DFT results

crystal	symmetry	case	functional	remark	result
orthorhombic strontium metavanadate	C222	negative charge carriers (e⁻)	HSE06+SOC	-	Seebeck coefficient S at T = 900 K and doping concentration 1e+18 cm⁻³ -789 μV/K; Seebeck coefficient S at T = 900 K and doping concentration 1e+19 cm⁻³ -590 μV/K; Seebeck coefficient S at T = 900 K and doping concentration 1e+20 cm⁻³ -392 μV/K; Seebeck coefficient S at T = 900 K and doping concentration 1e+21 cm⁻³ -193 μV/K
cubic ordered ZnTe₀.₂₅Se₀.₇₅	P4̄3m	p-type transport	r²SCAN+SOC	-	Seebeck coefficient S at T = 900 K and doping concentration 1e+18 cm⁻³ 649 μV/K; Seebeck coefficient S at T = 900 K and doping concentration 1e+19 cm⁻³ 452 μV/K; Seebeck coefficient S at T = 900 K and doping concentration 1e+20 cm⁻³ 261 μV/K; Seebeck coefficient S at T = 900 K and doping concentration 1e+21 cm⁻³ 116 μV/K
rhombohedral Sr₆P₃N	R3̄	negative charge carriers (e⁻)	HSE06+SOC	-	Seebeck coefficient S at T = 900 K and doping concentration 1e+18 cm⁻³ -464 μV/K; Seebeck coefficient S at T = 900 K and doping concentration 1e+19 cm⁻³ -270 μV/K; Seebeck coefficient S at T = 900 K and doping concentration 1e+20 cm⁻³ -108 μV/K
monoclinic Bi₂Te₂S	P2₁/m	p-type transport	HSE06+SOC	-	Seebeck coefficient S at T = 900 K and doping concentration 1e+18 cm⁻³ -174 μV/K; Seebeck coefficient S at T = 900 K and doping concentration 1e+19 cm⁻³ -164 μV/K; Seebeck coefficient S at T = 900 K and doping concentration 1e+20 cm⁻³ -2 μV/K; Seebeck coefficient S at T = 900 K and doping concentration 1e+21 cm⁻³ 127 μV/K
tetragonal Mg₂AuGaSe₄	I4̄2m	p-type transport	r²SCAN+SOC	The undoped crystal's own electrons and holes change the coefficient by 10 μV/K or more up to 10¹⁸ per cm³ at 900 K, and the second set's often at heavier doping and lower temperature too. Those values hang on the gap, and on giving electrons and holes the same relaxation time. r2SCAN usually makes a gap too narrow. HSE06 gives these bands a gap of 1.85 eV	Seebeck coefficient S at T = 900 K and doping concentration 1e+18 cm⁻³ 811 μV/K; Seebeck coefficient S at T = 900 K and doping concentration 1e+19 cm⁻³ 643 μV/K; Seebeck coefficient S at T = 900 K and doping concentration 1e+20 cm⁻³ 445 μV/K; Seebeck coefficient S at T = 900 K and doping concentration 1e+21 cm⁻³ 248 μV/K
triclinic C₁₄H₂₆CdN₂O₁₂	P1̄	p-type transport	r²SCAN+SOC	The holes are so heavy that they may hop rather than move in bands, which the calculation assumes	Seebeck coefficient S at T = 900 K and doping concentration 1e+18 cm⁻³ 840 μV/K; Seebeck coefficient S at T = 900 K and doping concentration 1e+19 cm⁻³ 642 μV/K; Seebeck coefficient S at T = 900 K and doping concentration 1e+20 cm⁻³ 443 μV/K; Seebeck coefficient S at T = 900 K and doping concentration 1e+21 cm⁻³ 242 μV/K
AgSnVO5	C2/c	electrons	r²SCAN+SOC	-	Seebeck coefficient S at T = 900 K and doping concentration 1e+18 cm⁻³ -669 μV/K; Seebeck coefficient S at T = 900 K and doping concentration 1e+19 cm⁻³ -471 μV/K; Seebeck coefficient S at T = 900 K and doping concentration 1e+20 cm⁻³ -276 μV/K; Seebeck coefficient S at T = 900 K and doping concentration 1e+21 cm⁻³ -100 μV/K
orthorhombic Ba₂CaBi₂	Cmc2₁	p-type transport	HSE06+SOC	-	Seebeck coefficient S at T = 900 K and doping concentration 1e+18 cm⁻³ 511 μV/K; Seebeck coefficient S at T = 900 K and doping concentration 1e+19 cm⁻³ 432 μV/K; Seebeck coefficient S at T = 900 K and doping concentration 1e+20 cm⁻³ 242 μV/K; Seebeck coefficient S at T = 900 K and doping concentration 1e+21 cm⁻³ 81 μV/K
TlHoSe2	R-3m	holes	HSE	-	Seebeck coefficient S at T = 900 K and doping concentration 1e+18 cm⁻³ 480 μV/K; Seebeck coefficient S at T = 900 K and doping concentration 1e+19 cm⁻³ 286 μV/K; Seebeck coefficient S at T = 900 K and doping concentration 1e+20 cm⁻³ 120 μV/K
tetragonal CsAgCl₃	I4/mmm	p-type transport	HSE06+SOC	-	Seebeck coefficient S at T = 900 K and doping concentration 1e+18 cm⁻³ -11 μV/K; Seebeck coefficient S at T = 900 K and doping concentration 1e+19 cm⁻³ -11 μV/K; Seebeck coefficient S at T = 900 K and doping concentration 1e+20 cm⁻³ -10 μV/K; Seebeck coefficient S at T = 900 K and doping concentration 1e+21 cm⁻³ 13 μV/K
rhombohedral ordered In₁.₅Al₀.₅O₃	R3̄	negative charge carriers (e⁻)	r²SCAN+SOC	-	Seebeck coefficient S at T = 900 K and doping concentration 1e+18 cm⁻³ -459 μV/K; Seebeck coefficient S at T = 900 K and doping concentration 1e+19 cm⁻³ -266 μV/K; Seebeck coefficient S at T = 900 K and doping concentration 1e+20 cm⁻³ -103 μV/K
triclinic ZnIn₂TeSe₃	P1	negative charge carriers (e⁻)	r²SCAN+SOC	-	Seebeck coefficient S at T = 900 K and doping concentration 1e+18 cm⁻³ -404 μV/K; Seebeck coefficient S at T = 900 K and doping concentration 1e+19 cm⁻³ -218 μV/K; Seebeck coefficient S at T = 900 K and doping concentration 1e+20 cm⁻³ -100 μV/K
monoclinic Te₃Se₄	C2/m	negative charge carriers (e⁻)	HSE06+SOC	-	Seebeck coefficient S at T = 900 K and doping concentration 1e+18 cm⁻³ 7 μV/K; Seebeck coefficient S at T = 900 K and doping concentration 1e+19 cm⁻³ 8 μV/K; Seebeck coefficient S at T = 900 K and doping concentration 1e+20 cm⁻³ 9 μV/K; Seebeck coefficient S at T = 900 K and doping concentration 1e+21 cm⁻³ 20 μV/K
monoclinic AgBiSnS₃	P2₁/m	p-type transport	r²SCAN+SOC	The undoped crystal's own electrons and holes change the coefficient by 10 μV/K or more up to 10¹⁸ per cm³ at 900 K, and the second set's often at heavier doping and lower temperature too. Those values hang on the gap, and on giving electrons and holes the same relaxation time. r2SCAN usually makes a gap too narrow. HSE06 gives these bands a gap of 1.23 eV	Seebeck coefficient S at T = 900 K and doping concentration 1e+18 cm⁻³ 306 μV/K; Seebeck coefficient S at T = 900 K and doping concentration 1e+19 cm⁻³ 476 μV/K; Seebeck coefficient S at T = 900 K and doping concentration 1e+20 cm⁻³ 291 μV/K; Seebeck coefficient S at T = 900 K and doping concentration 1e+21 cm⁻³ 124 μV/K
tetragonal ordered Cd₀.₇₅Zn₀.₂₅Te	I4̄2m	negative charge carriers (e⁻)	r²SCAN+SOC	-	Seebeck coefficient S at T = 900 K and doping concentration 1e+18 cm⁻³ -348 μV/K; Seebeck coefficient S at T = 900 K and doping concentration 1e+19 cm⁻³ -169 μV/K
lucabindiite (KAs₄O₆Cl)	-	negative charge carriers (e⁻)	HSE06+SOC	-	Seebeck coefficient S at T = 900 K and doping concentration 1e+18 cm⁻³ -738 μV/K; Seebeck coefficient S at T = 900 K and doping concentration 1e+19 cm⁻³ -540 μV/K; Seebeck coefficient S at T = 900 K and doping concentration 1e+20 cm⁻³ -344 μV/K; Seebeck coefficient S at T = 900 K and doping concentration 1e+21 cm⁻³ -163 μV/K